Calculated properties

At the DFT (PBEsol) level, a 4-atom Fe cluster on monolayer 1T-PtSe2 (lowest form found, unreacted with the surface) (remark: the same calculation in r2SCAN+rVV10 missed its lab check; rests on an intact structure that is metastable against reacting with the surface) shows an energy released per atom when isolated adatoms aggregate into the cluster (positive if exothermic) of 0.77 eV, an energy cost of splitting off one atom as an isolated adatom of 1.37 eV, an E_f/atom, referenced to the bulk metal of 2.06 eV and a binding energy per atom relative to free atoms (positive = bound) of 3.59 eV.
At the optB88-vdW//rev-vdW-DF2 level, the reaction Si2H6* → 2 SiH3* on Rh(111) precovered with 1.3 hfac per nm² (1.57 nm² cell, hfac: hexafluoroacetylacetonate) (remark: the same calculation in rev-vdW-DF2 missed its lab check on clean surfaces' barriers; the path may rise further; only an estimate, as no saddle converged; further bonds break past the saddle) shows a reverse reaction barrier with respect to separately adsorbed products of 4.29 eV and an ETS − E(gas-phase reactant) of -0.26 eV.
At the HSEsol level, Sc on Hf's site next to Ta on Hf's site in monoclinic HfO2 (space group P21/c) (in its lowest form at each charge) (remark: its two charges lie on unlike sites or axes; not checked against measurements) shows a (0/+) level relative to the valence band maximum of 0.32 eV, a pressure coefficient of ε(+1/0) − EV of 3 meV/GPa and a pressure coefficient of the energy separation from the (+1/0) level up to the CBM of 8 meV/GPa.
At the HSE06 + one-dimensional multiphonon theory level, the Vac(C)–N(C) center in 4H-SiC (C_h–C_k site pair, M(q = +2) = 1 μ_B, M(q = +1) = 0 μ_B) (remark: the pair isn't bound at some charges; such values missed their lab check badly, and real capture can be far faster) shows a direct NMP hole capture cross section, 300 K, charge state +1 of 5.5e-19 cm², a direct NMP hole capture cross section, 150 K, charge state +1 of 4.5e-20 cm², a direct NMP hole capture cross section, 450 K, charge state +1 of 2.3e-18 cm², a nonradiative hole capture coefficient at 300 K, direct multiphonon emission, for a centre initially in charge state +1 of 5e-12 cm³/s and an activation energy of the hole capture cross section near 300 K for charge state +1 of 0.09 eV.
According to HSEsol, the Ta(Zr)–Sc(Zr) center in monoclinic ZrO₂ (energetically preferred configuration in each charge state) (remark: its two charges lie on unlike sites or axes; not checked against measurements) has a (0/+) level relative to the valence band maximum of 0.36 eV, a pressure coefficient of ε(+1/0) − EV of 12 meV/GPa and a pressure coefficient of the energy separation from the (+1/0) level up to the CBM of -5 meV/GPa.
According to DFT-LDA, polar orthorhombic Hf₀.₇₅Zr₀.₂₅O₂ (S.G. 29, Pca21), 6.25% O site vacancies, uncompensated (zero pressure, single Hf₂₄Zr₈O₆₀ SQS realization, uniform (no nucleation or domain walls) switching through the tetragonal phase) (remark: not checked against measurements) has a ferroelectric switching barrier of 70.9 meV per formula unit and a total energy change on polarization reversal with the dopant configuration frozen of 10.6 meV per formula unit.
According to DFT (PBEsol), NaCl (space group Fm-3m) (in shear on (110) along [1-10], other stresses relaxed) (remark: the same calculation in r2SCAN missed its lab check; in r2SCAN an instability sets in before the peak) has an ideal shear strength (ISS) taken as the first peak in true stress of 2.68 GPa.
At the hybrid DFT (HSE06) level, interstitial H in amorphous In-Ga-Zn oxide (In:Ga:Zn = 2:3:1) (174-atom sample no. 8, Fermi level at the conduction band minimum, against ½H2) (remark: a learned potential made the glass; the activation energy is too high, to judge by measurements) shows a combined formation (lowest) and long-range migration energy, E_f + Eb, in the +1 charge state of 0.39 eV.
At the DFT (r2SCAN) level, the recoil ejection of GeCl from the surface of clean Ge(100)-p(2×2) buckled-dimer surface after addition of 6.3 Cl atoms per nm² (COM kick to GeCl along the outward normal, 3 Ge-Ge bonds to slab, group's Ge at depth 2.03 Å from topmost atom, A_cell = 1.28 nm², T = 0 K) shows a mean germanium-germanium bond length to the surface before the kick of 2.47 Å, a d(Ge-Cl) within the group, prior to the kick of 2.16 Å and a Q_Bader(group) before recoil of -0.01 e.
According to hybrid DFT (HSE06), the Pd(Ge) defect in rutile GeO₂ (space group No. 136) (charge -1, spin 1/2, about C2h symmetry, nucleus: Ge with 6 O at 1.80 to 1.92 Å, 3.47 Å from the atom with the most spin, mean of 4 alike) has a CQ(⁷³Ge) of 36.6 MHz, an electric field gradient asymmetry parameter of 0.40, an integrated spin magnetization in the atom's Voronoi volume of 0.003 electrons, an atomic s spin population ρs (PAW sphere) of 0.002 electrons, a PAW-sphere p spin population of the atom of 0.002 electrons and a Nd↑ − Nd↓ in the atom's PAW sphere of 0.001 electrons.
At the LAK ΔSCF on r2SCAN geometries level, a hydroxyl's O at interstitial H (charge +1) in amorphous In-Zn-O with In:Zn = 1:3 (remark: a learned potential made the glass; without the cell's charged background, about 0.2 eV higher per unit of positive charge; some sites include a lasting rearrangement of the glass) shows a mean O 1s core-level binding-energy shift over the 12 sites bonded to 3 Zn (relative to the O mean in the defect-free film) of 1.60 eV.
At the PBEsol on rescaled r2SCAN geometries level, one additional H atom incorporated in an amorphous Cu₆₀Zr₄₀ matrix (one amorphous cell, bottleneck saddle of the minimum-barrier percolation path, Cu 1.70 Å, Zr 2.01 Å, Zr 2.06 Å nearby, zero-point energy excluded) (remark: the same calculation in r2SCAN missed its lab check on diffusion barriers; for H in metallic glasses such barriers are mostly above the measured ones; a learned potential made the glass) shows an activation energy for permeation per atom relative to H₂ gas of -0.24 eV and a diffusion barrier of 0.70 eV.
At the hybrid DFT (HSE06) level, scandium-doped Hf₀.₇₅Zr₀.₂₅O₂, monoclinic P21/c polymorph, 12.5% cation-site substitution, 3.12% of O sites vacant as compensation (fully relaxed, single Hf₂₁Zr₇Sc₄O₆₂ SQS) (remark: not checked against measurements) shows an average ion-clamped dielectric constant ε∞ of 4.24.
According to HSE06-D3(BJ)//r2SCAN+rVV10 with a CCSD(T) cluster correction, the etch step (*O)3SiF + FNO(g) → (*O)2SiF2 + *ONO (FNO breaking the Si-O back bond) on amorphous SiO2 with 4.1 F per nm² (at the Si that starts bonded to F at 1.56, O at 1.61, O at 1.62 and O at 1.64 Å, whose 1.64 Å bond breaks, 1.45 nm² cell) (remark: r2SCAN+rVV10 missed its lab check on barriers; a lower path may exist; one patch of a glass that a learned potential made; one site of one small amorphous model; the surface is metastable, as it has a lower form) has a barrier height ΔE‡ above the adsorbed pre-reaction complex of 0.73 eV, a transition-state energy relative to the separated reactants of 0.46 eV, a reverse barrier of 1.77 eV and an overall activation barrier ΔE‡ (largest uphill difference between any state and a subsequent one) of 0.73 eV.
According to HSE06 + transition-state theory with r2SCAN prefactors, H interstitial in low-density amorphous InGaZnO₄ (5.53 g/cm³) (S8 (168-atom structural model)) (remark: a learned potential made the glass; the activation energy is too high, to judge by measurements) has a log D (base 10, D in cm²/s) for the +1 charge state at 100 °C of -18.8, a log D (base 10, D in cm²/s) for the +1 charge state at 200 °C of -15.0, a log D (base 10, D in cm²/s) for the +1 charge state at 300 °C of -12.6 and a log D (base 10, D in cm²/s) for the +1 charge state at 400 °C of -10.9.
According to transition-state theory on HSE06-D3(BJ)//r2SCAN+rVV10, the reaction N-H* + SiH3Cl → N-SiH3* + HCl (first ligand exchange) on (0001)-oriented beta-Si₃N₄ with surface concentrations of 6.0 NH₂/nm2 and 6.0 NH/nm2 (cell area 1.50 nm²) (remark: r2SCAN+rVV10 missed its lab check on barriers; the products lie above the transition state) has a log_10 r for barrier crossing from the gas phase (r in s⁻¹ per unoccupied site, p = 1 Torr, T = 100 °C) of 2.3, a log_10 r for barrier crossing from the gas phase (r in s⁻¹ per unoccupied site, p = 1 Torr, T = 200 °C) of 2.0, a log_10 r for barrier crossing from the gas phase (r in s⁻¹ per unoccupied site, p = 1 Torr, T = 300 °C) of 1.8, a log_10 r for barrier crossing from the gas phase (r in s⁻¹ per unoccupied site, p = 1 Torr, T = 400 °C) of 1.7, a log10(k/s⁻¹) for barrier crossing from an intermediate at 100 °C of 6.7 and a log10(k/s⁻¹) for barrier crossing from an intermediate at 200 °C of 7.9.
At the DFT (r2SCAN) level, an O atom (bonded to 3 Ga; 3.89 Å from the defect) at interstitial H (charge -1; as a hydroxyl; nearest metals Zn at 2.5 Å, Ga at 2.5 Å, Ga at 2.5 Å, Ga at 2.6 Å and Ga at 2.8 Å) in amorphous Ga-Zn oxide (Ga:Zn = 5:1) (remark: such values missed their lab check; a learned potential made the glass; metals trap two of the electrons; includes a lasting rearrangement of the glass) shows a ¹⁷O C_Q of 5.93 MHz and a quadrupolar asymmetry parameter ηQ of 0.31.
According to RPBE, a single Au adatom on Cu(111) under 3% of biaxial tension (remark: not checked against measurements) has an Ed (hopping, easiest direction) of 0.072 eV.
At the r2SCAN molecular dynamics level, one impact of a neutral 25 eV H atom on monolayer WS₂ (at normal incidence, lateral offsets 0.49 Å from S at the top and 1.42 Å from W 1.6 Å down from the top, surface at 0 K, at F_max on the projectile) (remark: the pseudopotentials make the closest collision's repulsion too low; one trajectory, not a mean) shows an instantaneous force on the projectile of 120.7 eV/Å, a distance r from the incident particle to the nearest S atom of 0.68 Å, a depth z of the projectile (z = 0 at the topmost host atom, z > 0 below) of -0.01 Å and a kinetic energy E_kin of the bombarding particle of 0.30 eV.
According to RPBE//r2SCAN+rVV10, the reaction AlMe3 → AlMe2* + Me* (dissociative adsorption) on clean anatase TiO₂(101) (cell area 1.16 nm²) (remark: r2SCAN+rVV10 missed its lab check on barriers) has an intrinsic activation energy (adsorbed state to transition state) of 0.41 eV, a transition-state energy relative to the separated reactants of 0.02 eV and a reverse barrier of 0.40 eV.
According to PBEsol ΔSCF on r2SCAN+rVV10 geometries, a surface O atom (bonded to Ta, and to Zr of the adsorbate; 1.0 Å below the adsorbate-free surface's top heavy atom) beside the adsorbed product of the step O-Zr(C5H5)(NMe2)2* + H2O → O-Zr(C5H5)(NMe2)(OH)* + HNMe2 (earlier: ZrCp(NMe2)3 binds at O-H and loses NMe2 as HNMe2) on amorphous Ta2O5 with 4.7 OH per nm² (coverage 0.79 per nm²) (remark: its lab check passed, but had no case like this; one small patch, and a learned potential made the glass; the surface is metastable, as it has a lower form; the product may have lower forms) has an O 1s BE (vs. E_vac of the adsorbate-free surface, one-point calibration to experiment) of 534.76 eV and an oxygen 1s core-electron binding energy shift (ΔCEBE) from the same level in the substrate of -0.58 eV.
At the DFT (PBEsol) level, Si self-diffusion along the Σ9 (114)[1-10] symmetric tilt grain boundary in diamond-cubic Si (charge 0) (remark: not checked against measurements; a filled level lies in the conduction band, so the defect's own charge may not be the cell's) shows a Q along [221̄] (formation + migration) of 2.68 eV.
According to HISS + one-dimensional multiphonon theory with HSE06 coupling, Ta on Al's site in α-Al2O3 (space group R-3c) (net spin 2 μB at charge 0 and 3 μB at charge -1) (remark: such values missed their lab check badly, and real capture can be far faster) has a σn (direct multiphonon, 300 K, q = 0) of 1.9e-16 cm².
At the PBEsol on r2SCAN geometries level, an interstitial Ag solute atom in organically modified silicate glass (SiCOH) with two methyl groups to every three Si (Fermi energy at midgap) (remark: not checked against measurements; the glass is a bond-switching model) shows a most stable charge state of 1 e.
At the r2SCAN+rVV10//rev-vdW-DF2 level, the reaction WOCl4(g) + 3/2 chd(g) → W(s) + 4/3 C6H6(g) + CO(g) + 4 HCl(g) (chd: 1,3-cyclohexadiene) (remark: this method missed its lab check, putting depositions too far uphill) shows a ΔEel for the reaction of 2.88 eV, a free energy of reaction, ΔGr, at 200 °C and a partial pressure of 1 bar for each gas of -0.04 eV, a free energy of reaction, ΔGr, at 300 °C and a partial pressure of 1 bar for each gas of -0.56 eV and a free energy of reaction, ΔGr, at 400 °C and a partial pressure of 1 bar for each gas of -1.08 eV.
According to transition-state theory on RPBE with PBEsol's prefactor, a single In adatom on Ru(10-10) (remark: the same calculation in r2SCAN+rVV10 missed its lab check on barriers; the slab's magnetism may be an artefact) has a k_hop,2 per path, second-easiest direction (T = 25 °C) of 33 s⁻¹, a k_hop,2 per path, second-easiest direction (T = 100 °C) of 4800 s⁻¹, a k_hop,2 per path, second-easiest direction (T = 250 °C) of 1.4e+06 s⁻¹ and a k_hop,2 per path, second-easiest direction (T = 400 °C) of 3.3e+07 s⁻¹.
At the DFT (r2SCAN) level, C-doped InN (P63mc, 6.25% of In sites substituted, 2.0×10²¹ cm⁻³) (periodic array of neutral dopants, undoped r2SCAN lattice, site symmetry m, no SOC) (remark: not checked against measurements; the host is distorted throughout the cell; the mass is rough, as the band is strongly mixed) shows a doped-to-undoped band velocity ratio at the Fermi surface, corrected for supercell band folding of 0.85.
At the r2SCAN+rVV10 level, polar orthorhombic (Pca21) HfO₂ with S on 6.25% of the anion sites (unstressed Hf₃₂O₆₀S₄ supercell, single-domain, long axis labelled 1, positive 3 along the polarization relative to the fluorite parent phase) shows a frozen-ion piezoelectric constant e33 of 0.49 C/m², an internal-strain part of the piezoelectric stress constant e33 of -2.28 C/m² and a clamped-ion C33 of 410 GPa.
At the optB86b-vdW on r2SCAN geometries level, interstitial Ge (Geᵢ) diffusion in ZrN (space group No. 225) (remark: not checked against measurements) shows an Em (3D) of 3.03 eV and a highest saddle-point energy along the Ge diffusion path relative to bulk Ge of 11.15 eV.
According to hybrid DFT (HSE06), a C vacancy near the interface of SiO2 on the polar faces of 4H-SiC (model 3) (5.8 Å into the 4H-SiC from interface 2, the C face, (000-1), of 4H-SiC against SiO2, at a site bonded to 4 Si) (remark: one site in one model) has a net magnetic moment (spin only) in charge state -1 of 1 Bohr magnetons, a shortest Si···Si separation across the vacancy, charge state -1 of 2.48 Å and a max. Hirshfeld spin per atom (Si, q = -1) of 0.20 Bohr magnetons.
According to DFT (r2SCAN), wurtzite AlN alloyed with Mg and Si at 8.33% and 8.33% of the cation sites, respectively (biaxially strained (-2%) (0001) film, single Al₄₀Mg₄Si₄N₄₈ SQS, coherent polarization reversal through the layered hexagonal phase) (remark: not checked against measurements) has a ferroelectric switching barrier of 583.1 meV per formula unit, a total energy change on polarization reversal with the dopant configuration frozen of 2.1 meV per formula unit and a Psp (half the switching charge along c) of 144.5 μC cm⁻².
At the r2SCAN on HSE06 geometries level, the Vac(Si)–Sn(Ge) center in zinc-blende Si₀.₅Ge₀.₅ (space group No. 216) (an ordered alloy, charge -1, spin 1/2, about Cs symmetry, nucleus: Si with 3 Ge at 2.39 to 2.45 Å and 1 Sn at 2.73 Å, 4.29 Å from the atom with the most spin, mean of 2 alike) (remark: sensitive to the k-mesh; the isotropic part lacks core polarization) shows an isotropic HFCC of ²⁹Si of -75.4 MHz and an axial component b of the ²⁹Si hyperfine tensor (A∥ = a + 2b) of -9.64 MHz.